Computed values

r2SCAN+U gives CrHfNbO<sub>6</sub> (P4<sub>2</sub>nm) a formation energy of -3.11 eV per atom.

r²SCAN gives GaGe<sub>4</sub>Ni<sub>2</sub>Y<sub>4</sub> (C2/m) a formation energy of -0.84 eV per atom.

r²SCAN gives Ga<sub>4</sub>La<sub>2</sub>NiPd<sub>3</sub> (P-4m2) an ω<sub>p</sub> of 4.18 eV, an RMS Fermi velocity of 4.56 ×10⁵ m/s, a ρλ of 13.7 ×10⁻¹⁶ Ω m², a lowest plasma frequency ω<sub>p</sub> of 2.75 eV, a highest plasma frequency ω<sub>p</sub> in any direction of 4.74 eV and a ρ × λ (best axis) of 10.6 ×10⁻¹⁶ Ω m².

r²SCAN predicts that AlGa<sub>5</sub>Ti<sub>4</sub> (P4/m) has a formation energy of -0.51 eV per atom.

r²SCAN gives Ba<sub>4</sub>Mn<sub>3</sub>O<sub>12</sub>Ti (R-3m) a Θ<sub>CW</sub> of -236 K.

r2SCAN+rVV10 predicts that CsYbCl3 (Pm-3m) has a number of electrons in occupied 5p states per Cs atom of 5.9, a cesium 5p band centre (filled states only, valence band top at zero) of -10.88 eV, a number of electrons in occupied 5d states per Yb atom of 1.0, an ytterbium 5d band centre (filled states only, valence band top at zero) of -6.41 eV, a number of electrons in occupied 4f states per Yb atom of 13.9 and an ytterbium 4f band centre (filled states only, valence band top at zero) of -0.10 eV.

r2SCAN shifted to the HSE06 gap predicts that Bi<sub>2</sub>O<sub>8</sub>Pb<sub>3</sub> (C2/m) has a long-wavelength index of refraction of 2.33, a high-frequency relative permittivity of 5.43, an index of refraction n for 589 nm light of 2.51, a long-wavelength birefringence of 0.091, a double refraction for 589 nm light of 0.255 and a direct absorption onset at α = 1 μm⁻¹ of 2.47 eV.

r²SCAN gives BrH<sub>2</sub>IO<sub>2</sub>Sr<sub>2</sub> (Cm) a ΔE<sub>hull</sub> of 10 meV atom⁻¹, a cohesive energy of 4.18 eV per atom, a D<sub>calc</sub> of 3.82 g/cc and a heat of formation with spin-orbit effects included of -2.107 eV per atom.

r²SCAN gives CoGa<sub>4</sub>Ni<sub>3</sub>Y<sub>2</sub> (P-4m2) a DOS(E<sub>F</sub>) of 0.61 per eV per atom.

r²SCAN predicts that ScZrPtCu (F-43m) has a spectral position of the reflectivity minimum of 420 nm and a reflectance at the dip of 28 %.

r2SCAN+rVV10 gives BaSnBi (Immm) an average interband ε₂ between 800 and 2500 nm of 20.

r²SCAN predicts that Au<sub>5</sub>CaSr<sub>4</sub> (P4/mmm) has an ε″ (interband, 0.5 eV) of 11, an ε″ (interband, 0.75 eV) of 5.5, an ε″ (interband, 1 eV) of 4.5, an ε″ (interband, 1.25 eV) of 4.5, an ε″ (interband, 1.5 eV) of 4.4 and an ε″ (interband, 2 eV) of 4.1.

r2SCAN+rVV10 gives C<sub>7</sub>H<sub>7</sub>NO<sub>3</sub> (P-1) an average electron effective mass of 3.90 m_0.

r²SCAN predicts that Au<sub>4</sub>La<sub>3</sub>Si<sub>2</sub> (C2/m) has a ⟨q<sub>Bader</sub>⟩(La) of 1.68 e, a ⟨q<sub>Bader</sub>⟩(Au) of -1.09 e and a ⟨q<sub>Bader</sub>⟩(Si) of -0.33 e.

r²SCAN gives Na<sub>3</sub>O<sub>5</sub>Tc (P3<sub>1</sub>21) a calculated minimum direct band gap of 2.00 eV.

r²SCAN gives TaV (Cmcm) an unscreened free-electron (Drude) plasma energy of 2.95 eV, a smallest eigenvalue of the unscreened plasma frequency tensor of 2.41 eV, an energy of the lowest-lying plasmon of 21.41 eV, a solar absorptance at zero transmittance of 38 %, a visible light transmittance of a 10 nm film of 11 % and a hyperbolic window width of 0.00 eV.